First-principles data

When PbSnSe₂ (R3̄m, no. 166) is calculated with DFT-r2SCAN, the volume is 28 Å³/atom.